Calculated properties

DFT (r2SCAN) predicts that interstitial C impurity at the asymmetric Σ75 grain boundary (3 -4 0)/(2 -11 10) of bcc W, misorientation angle 52.2° (site at rank 70 of 135 in descending stability according to a machine-learned interatomic potential, solute atoms per area 0.66 nm⁻²) (remark: not checked against measurements) has a ΔE_seg (reference: solute at its most stable site in bulk W, negative = favourable) of -1.52 eV.